Calculated properties

Compound; Space group; Functional; L*; a* coordinate in CIELAB color space; b* value; CIELAB chroma C*
BiNi2Te2; P6_3/mmc, hexagonal; r2SCAN+rVV10; 79; 2; 0.00; 2
SrAg2GeTe4; I222, orthorhombic; r2SCAN+rVV10; 68; -6; 4; 7
Cr2Pt8P; P4/mmm, tetragonal; r2SCAN; 82; 2; -2; 3
La4In2C; I41/amd; r2SCAN; 80; 0.00; 5; 5
NbRuRhAu; Pmmm, orthorhombic; r2SCAN; 84; 0.00; 0.00; 0.00
Y3Zn2Al9; Immm, orthorhombic; r2SCAN; 83; 0.00; 0.00; 1
YZrTe3; C2/m, monoclinic; r2SCAN+rVV10; 66; 1; 2; 2
Mn2FeIr; I-4m2; r2SCAN; 80; -2; 2; 3
Ni3Cu4Ge2; P-62m, hexagonal; r2SCAN; 79; 1; 9; 9
CaIrAl2; Cmcm, orthorhombic; r2SCAN; 77; 7; 11; 13
Ba3Bi4O12; Im-3m, cubic; r2SCAN; 36; -3; -8; 9
Y2RuPd; Fm-3m, cubic; r2SCAN; 77; 2; 11; 11
La3AgGa2; P4/mmm; r2SCAN; 83; -3; 4; 5
HfPd6Te; P4/mmm, tetragonal; r2SCAN; 77; -1; -1; 1
Y4C2Te; R-3m, rhombohedral; r2SCAN+rVV10; 65; 2; 0.00; 2
UAl2; Fd-3m; r2SCAN; 81; 0.00; 0.00; 0.00
UCuGa; P6_3/mmc, hexagonal; r2SCAN; 79; -1; 0.00; 1
Hf3TiSn2C2; P3m1, trigonal; r2SCAN; 74; 0.00; -2; 2
SrAuSn3; Cmmm, orthorhombic; r2SCAN; 81; 0.00; 6; 6
Sc5ZrAl6; Immm, orthorhombic; r2SCAN; 82; -1; 3; 3
MgRuCuZn; Pmmm, orthorhombic; r2SCAN; 77; -1; 1; 2
BaZnBi3; Pmn2_1, orthorhombic; r2SCAN+rVV10; 77; 1; 5; 5
Y3Ag2Si4; C2/m; r2SCAN; 75; -1; 3; 3
La3B2N4; Immm, orthorhombic; r2SCAN; 53; -2; -3; 3